Simulation summary

Task: estimate the DFT-LDA result for In2ZnSe4 (P-42m) (+1% biaxial strain in the (001) plane).
Answer: E_strained − E_unstrained 0.836 meV/atom and average in-plane normal stress (+ tensile, − compressive) 0.515 GPa

Q: What does r2SCAN meta-GGA give for Zn3Cd2SSe4 (R3m) (remark: without LO-TO splitting)?
A: The highest optical phonon frequency at Γ is 317 cm-1.

Task: estimate the r2SCAN meta-GGA result for AcK2SbS4 (P2/m) (remark: doubtful).
Answer: harmonic average of the effective mass of holes over crystal directions 1.137 m_0

Task: estimate the HISS result for Zr3HfC (Pm-3m).
Answer: electronic density of states near the Fermi level (within about 0.2 eV) 1.052 states/eV per atom

Q: What does DFT-LDA give for SnHf2N MAX phase?
A: The electronic density of states near the Fermi level (within about 0.2 eV) is 0.372 states/eV per atom.

Task: estimate the r2SCAN meta-GGA result for Nb2CaSrN2O4 (I4mm) (remark: doubtful).
Answer: CBM effective mass 0.65 m_0

Task: estimate the AM05 result for Ga2CaBa5O2 (I4/mmm) (remark: doubtful: the cell and its end members may not have kept one structure).
Answer: Ca3GaO–Ba3GaO mixing energy (Pm-3m endmembers as reference) 17.44 meV/atom

Task: estimate the HSE06 hybrid DFT result for KHS (P1).
Answer: calculated bandgap energy 2.47 eV

Task: estimate the PET-MAD-S 1.6 (machine-learned potential) result for ZnLiNaGeSe4 (Pc).
Answer: volume per atom 25.6 Å3/atom

Q: What does r2SCAN+D3(BJ)-ATM give for zinc-blende ZnS (F-43m)?
A: The ⟨ε∞⟩ is 5.432, the n_avg (long-wavelength limit, mean over directions) is 2.331 and the birefringence n∥ − n⊥ relative to the optic axis is 0.000.
Experiment gives ZnS (F-43m) an electronic permittivity of 5.07 (zincblende) and a refractive index of 2.36 (β, single crystal, at 600 nm). Experiment gives ZnS (wurtzite, P63mc) a size of the birefringence of 0.004 (single crystal, at 1400 nm).

Q: What does PET-OMat-S (machine-learned potential) give for Mg3K2GeP4 (C222)?
A: The volume per atom is 25.3 Å3/atom.

Q: What does SevenNet-0 (machine-learned potential) give for ordered Hf1.5Zr0.5N (Amm2)?
A: The formation energy per atom is -1.28 eV atom⁻¹.